Computed values

| crystal | case | functional | remark | result |
|---|---|---|---|---|
| germanium (100) surface in the 2×1 reconstruction with one chlorine atom at each end of every dimer | etch step (*Ge)2GeCl2 + H2O(g) → (*Ge)GeCl2(OH) + *GeH (H2O breaking the Ge-Ge back bond; once the site has reacted with 1 Cl2), 1.28 nm² surface cell | HSE06-D3(BJ)//r2SCAN+rVV10 | not checked against measurements; includes the strain of a crowded layer | adsorption energy of the pre-reaction complex (negative if exothermic) -0.36 eV; energy of the product state with respect to the non-interacting reactants -0.39 eV |
| β-Si₃N₄(0001) surface with 6.0 NH₂ groups and 6.0 NH groups per nm² | etch step (*N)SiF3 + H(g) → *N• + SiHF3(g) (H• breaking the last Si-N back bond, from the Si side; once the site has reacted with 2 HF), 1.50 nm² surface cell | HSE06-D3(BJ)//r2SCAN+rVV10 with a CCSD(T) cluster correction | not checked against measurements | adsorption energy of the pre-reaction complex (negative if exothermic) 0.00 eV; ΔE (separated reactants → separated products) 0.89 eV; energy of reaction from infinitely separated reactants to surface-bound products prior to desorption 0.59 eV; desorption energy of the gas-phase product 0.30 eV |
| silicon (100) surface in the 2×1 reconstruction with one hydrogen atom at each end of every dimer | etch step (*Si)2(*SiH)SiBr + Br2(g) → (*Si)(*SiH)SiBr2 + *SiBr (Br2 breaking the Si-Si back bond), 1.18 nm² surface cell | rev-vdW-DF2//r2SCAN+rVV10 | not checked against measurements | adsorption energy of the pre-reaction complex (negative if exothermic) -0.42 eV; energy of the product state with respect to the non-interacting reactants -0.88 eV |
| amorphous SiO₂ with a surface F coverage of 4.1 nm⁻² | etch step (*O)3SiF + ClF3(g) → (*O)2SiF2 + *OClF2 (ClF3 breaking the Si-O back bond), attack on the 1.64 Å bond of the Si with pre-reaction bonds to F (1.56 Å) and O (1.61, 1.62, 1.64 Å), in a cell of 1.45 nm² | RPBE//r2SCAN+rVV10 | not checked against measurements; one patch of a glass that a learned potential made; one site of one small amorphous model; the surface is metastable, as it has a lower form | adsorption energy of the pre-reaction complex (negative if exothermic) 0.44 eV; energy of the product state with respect to the non-interacting reactants -0.65 eV; reaction energy from separated reactants to product at the most favorable site found -1.25 eV |
| clean amorphous HfO₂ surface | etch step COF2(g) → COF (on 1 Hf and 1 O) + F (on 2 Hf), with the surface's O-Hf formed, and Hf-O and O-Hf parted (COF2 breaking its C-F bond), 1.19 nm² surface cell | rev-vdW-DF2//r2SCAN+rVV10 | not checked against measurements; one patch of a glass that a learned potential made | adsorption energy of the unreacted molecule (negative = exothermic) -0.91 eV; reaction energy ΔE_r from the isolated reactants to the product -2.61 eV |